According to r2SCAN ΔSCF on r2SCAN+rVV10 geometries, an O atom (in CH3O2S; bonded to S, and to Ru of the surface; one of 2 alike) of reacted MeSO3H (split into CH3O2S (on Ru) and OH (on Ru)) on bare Ru(0001) (coverage 0.99 per nm²) (remark: not checked against measurements; other products may be lower) has a core-level O 1s binding-energy shift (relative to O bonded to S in gaseous MeSO3H, after adding the adsorbate-free surface's work function) of -2.52 eV, an initial-state part of the O 1s shift (relative to O bonded to S in gaseous MeSO3H, after adding the adsorbate-free surface's work function) of 1.04 eV and a final-state (screening) part of the O 1s shift (relative to O bonded to S in gaseous MeSO3H, after adding the adsorbate-free surface's work function) of -3.56 eV.
According to r2SCAN, a Zr_Si center in diamond cubic Si (space group Fd-3m) (neutral charge state, relaxed off-site Zr configuration) has an off-center displacement of Zr of 0.89 Å.
At the PBE0-D3(BJ)//ωB97X-D3(BJ) level, the gas-phase ion-pair dissociation e⁻ + CBr2I → CBrI⁺ + Br⁻ + e⁻ (remark: not checked against measurements) shows a thermochemical onset at 0 K of 7.63 eV.
At the r2SCAN+rVV10//rev-vdW-DF2 level, H2(ads) → 2 H(ads) on Cp-covered Mo(110) (1.7 Cp nm⁻²) (A = 1.75 nm²) (remark: the same calculation in rev-vdW-DF2 missed its lab check on clean surfaces' barriers) shows an activation barrier relative to the adsorbed reactant of 0.09 eV, an E_a,rev (from separately adsorbed products) of 1.18 eV and an E_TS relative to the gas-phase reactant of -0.40 eV.
At the r2SCAN+rVV10 level, pyrrole adsorbed on bare cubic TaN(100), distorted (coverage 0.65 per nm², intact) (remark: the thin slab distorts; the surface is metastable, as it has a lower form) shows a shortest bond length between an C atom of the adsorbate and an Ta atom of the surface of 2.29 Å, a shortest bond length between an N atom of the adsorbate and an Ta atom of the surface of 2.27 Å, a maximum adsorption-induced C–N bond length change of 0.180 Å, a largest Δr(C–C) upon adsorption of 0.107 Å and a maximum adsorption-induced C–H bond length change of 0.019 Å.
At the r2SCAN ΔSCF on r2SCAN+rVV10 geometries level, a surface Ni atom (bonded to 6 Al and 4 Ni, and to Mo of the adsorbate; 0.2 Å below the adsorbate-free surface's top heavy atom) beside intact adsorbed MoOCl4 on pristine NiAl (110) facet (surface coverage 1.08 nm⁻²) (remark: its lab check passed, but had no case like this; may be in another magnetic state; at best metastable, as a reacted form is lower) shows an E_B(Ni 2p3/2) (E_F = 0, calibrated to one experimental line) of 852.83 eV, a binding energy offset of the nickel 2p3/2 photoemission peak from the substrate's own peak of -0.04 eV, an initial-state contribution to the Ni 2p3/2 core-level shift relative to the substrate peak of -0.02 eV and a final-state contribution to the Ni 2p3/2 core-level shift relative to the substrate peak of -0.02 eV.
According to PBEsol ΔSCF on HSE06 geometries, a Si atom (bonded to 2 O at 1.64 to 1.65 Å and 2 Si at 2.33 to 2.35 Å; 3.9 Å from the defect's centre; 0.8 Å into the Si0.75Ge0.25 from the interface) at interstitial H (charge +1; 1.4 Å into the amorphous SiO2 from the interface) in a stack of SiO2 on Si0.75Ge0.25(001) biaxially strained to the Si lattice constant (remark: atoms' shifts narrowly missed their lab check; one small model of the interface; the alloy is an ordered stand-in; the frozen core made Si's shifts 12% too large in test molecules) has a ΔBE(Si 2p) vs. the interior average of defect-free Si0.75Ge0.25 of 1.98 eV, a Si 2p initial-state shift with respect to the average binding energy in the interior of the Si0.75Ge0.25 without the defect of 1.32 eV and a screening part of ΔBE(Si 2p) vs. avg. BE inside defect-free Si0.75Ge0.25 of 0.66 eV.
At the r2SCAN level, Sn on Ga's site next to a vacancy of N in wurtzite GaN (space group P63mc) (charge 0, atom: N with 3 Ga at 1.96 to 1.98 Å and 1 Sn at 2.17 Å, 2.2 Å from the defect) (remark: the vacancy's electrons may be shared out unevenly) shows a net Bader charge on N in the ground state of -1.59 e and a shift in the QTAIM atomic charge of N from its value in the defect-free crystal of 0.02 e.
At the r2SCAN level, an H atom (neighbours Ga at 1.58 Å (which has 3 O); nearest O at 2.75 and 2.78 Å) at an O vacancy holding one H (charge +1; as H on metal; the missing O was bonded to 1 In and 3 Ga; nearest metals Ga at 2.0 Å, Ga at 2.3 Å, Ga at 2.4 Å, In at 2.5 Å and Ga at 3.7 Å) in amorphous InGaZnO4 (remark: such values missed their lab check, which had only other elements; a learned potential made the glass) shows a quadrupolar coupling C_Q(²H) of 0.076 MHz and an EFG tensor asymmetry of 0.07.
At the r2SCAN+rVV10 level, one HF molecule in SiOCN glass (H atomic fraction 11%, model stoichiometry Si40O40N18C10H14) (most favorable site in one cell, center to nearest glass atom 1.73 Å before insertion, shortest contact after insertion 1.68 Å for H–N, no thermal motion) (remark: the glass is a bond-switching model; for the intact gas, which may also react with the glass) shows a rigid-host harmonic ω_max of the guest of 2980 cm-1, a harmonic vibrational frequency of the guest's 2nd highest mode with the glass atoms frozen of 960 cm-1, a 3rd highest harmonic frequency from the guest-only partial Hessian of 890 cm-1, a harmonic vibrational frequency of the guest's 4th highest mode with the glass atoms frozen of 210 cm-1, a harmonic vibrational frequency of the guest's 5th highest mode with the glass atoms frozen of 180 cm-1 and a harmonic vibrational frequency of the guest's 6th highest mode with the glass atoms frozen of 110 cm-1.
At the HSE06-D3(BJ)//r2SCAN+rVV10 level, the reaction O-H* + Ru(EtCp)2 → O-Ru(EtCp)* + EtCpH (Ru(EtCp)2 = bis(ethylcyclopentadienyl)ruthenium) at a full inhibitor layer of pivalic acid (bound by tBuCOOH + OH* → C5H9O2* + H2O; 2.8 per nm²), less one molecule per cell, on amorphous SiO2 with 4.1 OH per nm² (1.45 nm² cell) (remark: not checked against measurements; one patch of a glass that a learned potential made; the separated products may be too high; the slab has a lower form) shows an energy of the separated products relative to the separated reactants of 1.95 eV.
According to ωB97X-D3(BJ), gaseous SnCl2(NEtMe)⁺ (singlet, cation of: dichloro(ethylmethylamido)tin) (remark: the ion is at best metastable) has a Hirshfeld partial charge on tin of 0.81 e, a Hirshfeld q_min(Cl) of -0.03 e, a most positive stockholder (Hirshfeld) charge of any Cl atom of -0.01 e and a NMeEt ligand charge (Hirshfeld) of 0.23 e.
At the CCSD(T)//PBE0-D3(BJ) level, the gas-phase reaction GaF2(OH) → GaF2 + OH (remark: not checked against measurements) shows a BDE at 298 K of 424.1 kJ mol⁻¹.
According to r2SCAN, an In atom (bonded to 5 O; 3.27 Å from the defect) at interstitial H (charge +1; as a hydroxyl; nearest metals Zn at 2.5 Å, In at 2.6 Å, Ga at 2.6 Å, In at 2.7 Å and In at 3.0 Å) in a-In–Ga–Zn–O with cation ratio In:Ga:Zn = 4:1:1 (remark: such values missed their lab check, which had only other elements; a learned potential made the glass) has a C_Q (e²qQ/h) of ¹¹⁵In of 312 MHz and an EFG tensor asymmetry of 0.46.
At the r2SCAN+rVV10 + harmonic transition-state theory on rescaled r2SCAN geometries and vibrations level, B_i diffusion in Al (space group Fm-3m) (exposed to B2H6 and H2 at 1 bar each, extrapolated from infinite dilution, ignoring compound formation) (remark: the same calculation in r2SCAN missed its lab check on diffusivities) shows a log10 permeability in atoms/(m·s) at 100 °C of -4.4 and a log10 permeability in atoms/(m·s) at 400 °C of 10.2.
At the PBE0-D3(BJ)//ωB97X-D3(BJ) level, dissociative electron ionisation of an isolated Sr(O2CH)2 molecule into Sr(O2CH)⁺, neutral O2CH and 2 outgoing electrons (remark: not checked against measurements) shows a thermochemical onset at 0 K of 10.57 eV.
According to optB88-vdW//PBE0-D3(BJ), the gas-phase reaction IrCp(CO)2 → Ir(CO)2 + Cp (remark: not checked against measurements; spin-orbit coupling is treated only roughly) has a ΔH_rxn at 298 K of 367.4 kJ mol⁻¹.
According to HSE06, N_O with added H near the a-HfO2/a-In3GaZn2O8 interface (6.4 Å from interface 1 on the amorphous In3GaZn2O8 side) (remark: one site in one model; includes a wider rearrangement of the stack; not checked against measurements) has an energy gain on capture of a free H atom (positive if bound) without change of the charge state +2 of 3.14 eV.
According to transition-state theory on rev-vdW-DF2//r2SCAN+rVV10, MoCl5 adsorbed on a full inhibitor layer of aniline (bound by aniline + OH* → C6H6N* + H2O; 2.7 per nm²), less one molecule per cell, on a-TiO2 with an OH site density of 4.1 sites/nm² (A = 1.46 nm², P = 10 Pa) (remark: not checked against measurements; one patch of a glass that a learned potential made; with estimated vibrations) has a log10 θ_eq of the intact molecule at 400 °C, neglecting reactions of -3.5.
At the PBEsol level, a 3-atom Ni cluster on Rh(111) (lowest flat-lying form) shows a smallest Ni-Ni separation within the cluster of 2.40 Å, a minimum distance to surface Rh atoms of 2.41 Å, a total Bader charge of the cluster of 0.35 e, a Hirshfeld-partitioned net spin moment on the supported cluster of 1.8 μ_B and a cluster adhesion energy referenced to the unrelaxed gas-phase cluster in its supported shape (positive means bound) of 8.35 eV.
According to harmonic transition-state theory on RPBE//rev-vdW-DF2, SiClF2* → SiClF* + F* on the Mo/Si-terminated (110) surface of tetragonal MoSi2 has a log10(k_1/s⁻¹), forward step, T = 200 °C of 4.8, a log10(k_1/s⁻¹), forward step, T = 300 °C of 6.2, a log10(k_1/s⁻¹), forward step, T = 400 °C of 7.2 and a log10 of the reverse rate coefficient in s⁻¹ per surface site at 300 °C, for unit coverages of the reacting species of 11.0.
At the rev-vdW-DF2 level, an adlayer of SiCl on Si-terminated IrSi(011) (axes b < a < c) (1.57 nm² cell) shows a work function for an areal density of 0.6 adsorbates per nm² of 5.00 eV, an adsorbate Bader charge, averaged over the adlayer, at 0.6 adsorbates/nm² of 0.60 e, a work function for an areal density of 2.5 adsorbates per nm² of 5.12 eV, an adsorbate Bader charge, averaged over the adlayer, at 2.5 adsorbates/nm² of 0.54 e, a work function for an areal density of 3.8 adsorbates per nm² of 5.15 eV and an adsorbate Bader charge, averaged over the adlayer, at 3.8 adsorbates/nm² of 0.53 e.
According to PBE0-D3(BJ), the gas-phase reaction W(NEtMe)6 → W(NHMe)(NEtMe)5 + C2H4 has an imaginary frequency of the transition state (absolute value) of 1127 cm-1, a d_TS(C-H), breaking bond of 1.628 Å, a d_TS(N-C), breaking bond of 1.532 Å and a d(N-H) of the forming bond in the transition state of 1.162 Å.
According to transition-state theory on rev-vdW-DF2//r2SCAN+rVV10, H2 adsorbed on a full inhibitor layer of methanesulfonic acid (bound by MeSO3H → CH3SO3* + ½ H2; 5.4 per nm²) on bare (111) face of copper (A = 1.48 nm², P = 10 Pa) (remark: r2SCAN+rVV10 missed its lab check on layers' densities and losses) has a log10 θ_eq of the intact molecule at 250 °C, neglecting reactions of -12.2.